Computed values

orthorhombic LaAgO3 (space group Ama2); revPBE0; elastic Debye temperature: 372.8 K
ZrTi2S5Se (space group Cm); r2SCAN+rVV10; lowest optical phonon at the zone centre (negative if imaginary): 65.51 cm⁻¹